Computed values

Compound	Symmetry	Case	Functional	Remark	Result
Ag2CdGeS4	Pc	-	r2SCAN+rVV10	-	modulus of elasticity in shear 14 GPa; Young's modulus 40 GPa
Y3Al4	Immm	-	r²SCAN	-	elongation of the equilibrium morphology 1.13; flatness of the Wulff polyhedron 1.07; Wulff area ratio A_{hkl}/A_total for the dominant form 45 %; surface energy weighted by Wulff facet area fractions 1.145 J/m2; E_form (5 nm NP) -0.282 eV/atom; particle sphericity from the Wulff construction 0.92
Al2GeTe	I-42d	(110) surface plane	r²SCAN	on (110), nearest to Al and Ge	Ea(H2(g) dissociative adsorption, r2SCAN) 0.666 eV; ETS for H2 dissociation in r2SCAN 0.67 eV
LaPd6Sn4	P-6m2	-	PBEsol	-	bulk modulus B0 132 GPa
Sr4Ta6O19	I23	-	r2SCAN+rVV10	-	heat of formation -3.27 eV/atom
Mg2AsN3	Cmc2_1	-	r²SCAN	-	minimum site-exchange energy of two unlike atoms 3.71 eV
CsCuO	Cmcm	-	an optimally tuned hybrid with spin-orbit coupling	-	calculated bandgap 3.00 eV
CuZn2GaSe4	I-4	(103) surface	r²SCAN	-	surface energy 0.53 J/m2
CdGaON	Pca2_1	shells: N 2p O 2p	PBEsol-1/2 on N 2p and O 2p	-	Eg,dir − Eg (PBEsol-1/2 on N 2p and O 2p) 0.00 eV
Pb18ZrTiO22	I4	-	HSE06+D3	-	net magnetic moment μ 0.00 μB per atom
LiEu2Al	P4/mmm	-	r2SCAN+rVV10	-	bulk modulus B0 24 GPa
ReSi	P2_13	(210) surface plane	PBEsol	-	WF 4.89 eV
Zr6C2O	Pnnm	(103) surface plane	r²SCAN	-	surface energy 2.08 J/m2
Hg3Zn2TeS4	Imm2	-	r2SCAN+rVV10	-	volume per atom 24.2 Å3/atom
Zn2Si2AsP3	C2	-	r²SCAN	-	crystallographic density Dx 3.77 g/cm³; ΔE vs. competing phases 4 meV atom⁻¹; E_coh 3.53 eV/atom
Pt2SnTe3	P-3m1	(0001) surface	RPBE	relaxed again to a volume 9% larger than its try's	DFT-RPBE OOH adsorption energy 3.46 eV
NbSe7F48	R-3	-	r²SCAN	-	volume per atom 14.4 Å3/atom
La2NiIr2	Immm	(001) surface plane	RPBE	-	DFT-RPBE CO adsorption energy -1.88 eV
ScFePd6	P4/mmm	-	r²SCAN	-	modulus of elasticity in shear 65 GPa; Young's modulus 173 GPa
Hf15ReO32	P1	-	r²SCAN	the magnetic order is undecided	net magnetic moment μ 0.02 μB per atom
AgCu2GeTe4	I-42m	(112) surface plane	r2SCAN+rVV10	-	surface energy 0.53 J/m2
AgGe2Te3	P-1	-	r2SCAN+rVV10	-	volume per atom 29.9 Å3/atom
Tm3Mg2Al	P-3m1	(11-21) surface	r²SCAN	-	surface energy 1.25 J/m2
InGaS3	P6_1	-	G₀W₀@r2SCAN (with r2SCAN's spin-orbit coupling added)	-	calculated Eg^dir (G0W0+SOC) 3.53 eV; calculated direct QP gap minus fundamental QP gap (G_0W_0, SOC included) 0.03 eV
beta-Mn-type Mo3Re2C	-	(111) surface plane	r²SCAN	-	surface energy 3.14 J/m2
Ag3VS4	P-43m	-	r2SCAN+rVV10	-	volume per atom 26.0 Å3/atom
Lu4TiN5	Immm	-	r²SCAN	-	net magnetic moment μ 0.00 μB per atom
Zr3Bi	I-4	-	r²SCAN	-	net magnetic moment μ 0.00 μB per atom
Sr2Cu6P5	I4/mmm	-	r²SCAN	-	elongation of the equilibrium morphology 1; flatness of the Wulff polyhedron 1.49; Wulff area ratio A_{hkl}/A_total for the dominant form 82 %; surface energy weighted by Wulff facet area fractions 0.62 J/m2; E_form (5 nm NP) -0.445 eV/atom; particle sphericity from the Wulff construction 0.87
CdGa4As4S	I-4	-	HSE06	-	calculated min. direct gap 1.22 eV; calculated Eg^SOC 1.13 eV
ZrTaSi	Pnma	(210) surface plane	r²SCAN	-	surface energy 2.29 J/m2
MgNiAl4	Cmcm	-	r2SCAN, from the Fermi surface	-	average Drude plasma frequency 5.93 eV